DFT results

* bare GaN(10-10), surface N atom (bonded to 3 Ga, and to Zr of the adsorbate; 0.1 Å below the adsorbate-free surface's top heavy atom; one of 2 alike) beside intact adsorbed ZrCl4, coverage 1.01 per nm²: r2SCAN on r2SCAN+rVV10 geometries Bader charge of N (ground state) -1.58 e, Bader charge of N (with the core hole, counting its charge) -1.34 e